MACE-MPA-0 (machine-learned potential) run on Pd5Mg (space group R32), Au dopant on a Pd site (next to 2 Mg and 10 Pd), 1 in 20 finished: energy of substitution = -0.13 eV
DFT-r2SCAN run on majindeite (Mo3Mg2O8), Ta dopant on a Mg site (6-fold site), 1 in 4 (remark: doubtful: a label or description may not fit the structure that was computed) finished: unit-cell parameter a = 5.774 Å, unit cell dimension c = 10.42 Å, ⟨dNN⟩ (dopant site, 6-fold coordination) = 2.014 Å, per-atom volume change ΔV/V0 = 1.480 %
DFT-r2SCAN run on Ni6Nb2Ta5(10-11) slab (space group R-3m), 4.2 Å film finished: average DOS within approximately ±0.2 eV of the Fermi level = 1.016 states/eV per atom
SOGGA run on NiAs-type PdTe(10-10) slab, 14.4 Å film finished: specific surface energy = 0.63 J m-2
DFT-PBEsol run on ZnCu2Au (space group F222) finished: average volume per atom = 13.3 Å^3/atom
DFT-r2SCAN run on Sc3SnO (space group P4/mbm), (100) surface, 6.2 Å film finished: average DOS within approximately ±0.2 eV of the Fermi level = 0.862 states/eV per atom
PET-MAD-S 1.6 (machine-learned potential) run on TiZr2Ge2 (space group P4/mbm) finished: C44 = 81.82 GPa, Voigt-Reuss-Hill Poisson ratio ν_VRH = 0.227, aggregate compressional wave velocity VP = 5.545 km s⁻¹, polycrystalline shear wave velocity = 3.295 km s⁻¹, θD from elastic constants = 410.7 K
DFT-PBEsol run on SnHf2GeO8 (space group C2/m), neutral Hf vacancy, 36-atom cell, from the pure elements finished: E_f = 16.80 eV
DFT-HSE06 run on Ag2MgGeSe4 (space group I-4), Na dopant on an Ag site (site 2 of 2), 1 in 8 finished: theoretical width of the largest electronic gap close to EF = 1.732 eV, theoretical gap between the highest occupied and lowest unoccupied levels = 1.732 eV
optB88-vdW run on Ti3Se4(010) slab (space group C2/m), 3.5 Å film finished: electron work function = 4.64 eV
DFT-PBEsol run on Hf3SiN(110) slab (space group Cmcm), 6.4 Å film finished: specific surface energy = 2.50 J m-2
DFT-r2SCAN run on Mn3Co (space group Fm-3m), (110) surface, 4.0 Å film finished: net spin moment = 3.58 μB per atom
PET-MAD-S 1.6 (machine-learned potential) run on Na5H4F (space group C2/m) finished: K0 = 25 GPa
DFT-HSE06 run on AlGaCo2, (110) slab, about 8 Å thick, with In for the outermost Al finished: electron work function = 4.60 eV
DFT-r2SCAN run on SrBaNaO6At (space group F-43m) finished: average volume per atom = 14.8 Å^3/atom
r2SCAN+rVV10 run on PtSTe (space group C2/m), neutral Pt on the Te site, 36-atom cell, from the pure elements finished: E_f = 1.35 eV
optB86b-vdW run on Al3GaB2P6 (space group C2), Te dopant on a P site (next to 2 Al and 2 B), 1 in 18 (remark: doubtful: it includes the strain energy of another functional's geometry) finished: energy of substitution = 1.61 eV
DFT-HSE06 run on Ag2Ga2Se3Po (space group C2), Cl substituting for Se (site 1 of 2), 1 in 12 finished: theoretical width of the largest electronic gap close to EF = 0.826 eV, theoretical gap between the highest occupied and lowest unoccupied levels = 0.000 eV
r2SCAN+rVV10 run on GaNi3La2Ge4 (space group P-4m2), neutral Ge interstitial, 30-atom cell, from the pure elements finished: E_f = 2.60 eV
optPBE-vdW run on AlTi2C (space group R-3m), neutral Al on the Ti site, 28-atom cell, from the pure elements (remark: doubtful: it includes the strain energy of another functional's geometry) finished: E_f = 1.58 eV
DFT-PBEsol run on L12 Pt3Ti (space group Pm-3m), Pd dopant on a Ti site, 1 in 8 (remark: doubtful) finished: average DOS within approximately ±0.4 eV of the Fermi level = 0.578 states/eV per atom
r2SCAN+SOC run on AgLaMgSi2(100) slab (space group I-4m2), 6.4 Å film finished: specific surface energy = 1.28 J m-2
HSEsol run on V3AsN (space group Cmcm) finished: average DOS within approximately ±0.2 eV of the Fermi level = 0.477 states/eV per atom
DFT-r2SCAN run on BaSr2RhO5 (space group Immm), In substituting for Rh, 1 in 4 (remark: doubtful) finished: energy of substitution = -1.05 eV
PET-OMAD-S+D3(BJ) (machine-learned potential) run on rhombohedral BiI3 (space group R-3) finished: ΔEf = -0.83 eV/atom [lab value: formation enthalpy = -150 kJ/mol (298 K)]
DFT-PBEsol run on WNb4C2N3 (space group P-6m2), neutral Nb on the W site, 40-atom cell finished: average DOS within approximately ±0.4 eV of the Fermi level = 0.339 states/eV per atom
DFT-HSE06 run on L10 PtCo, Ag dopant on a Co site, 1 in 16 (remark: doubtful: it includes the strain energy of another functional's geometry) finished: energy of substitution = 0.93 eV
DFT-r2SCAN run on AlMo4W (space group P-1) finished: average DOS within approximately ±0.4 eV of the Fermi level = 0.539 states/eV per atom, GH = 116.6 GPa, E_Hill = 301.5 GPa, Voigt-Reuss-Hill Poisson ratio ν_VRH = 0.293, aggregate compressional wave velocity VP = 6.126 km s⁻¹, polycrystalline shear wave velocity = 3.314 km s⁻¹
DFT-HSE06 run on ZnPdTi2 (space group F-43m), In dopant on a Zn site, 1 in 8 finished: energy of substitution = -0.47 eV
r2SCAN+D3(BJ) run on MoWZr2S8 (space group Pmm2), Se dopant on a S site (next to 2 Mo and 1 Zr), 1 in 16 finished: unit-cell parameter a = 3.340 Å, b-axis length = 12.29 Å, unit cell dimension c = 5.909 Å, ⟨dNN⟩ (dopant site, 3-fold coordination) = 2.616 Å, per-atom volume change ΔV/V0 = 0.996 %
r2SCAN+rVV10 run on Fe3Ge(111) slab (space group Pm-3m), 8.3 Å film finished: average DOS within approximately ±0.2 eV of the Fermi level = 0.688 states/eV per atom, spin polarization near the Fermi level = -31.28 %, largest single-site spin moment (m_max) = 2.696 Bohr magnetons
DFT (LDA) run on Sn3TeSe8 (space group R-3m), sheet, 1 layer finished: theoretical Eg (direct) = 0.912 eV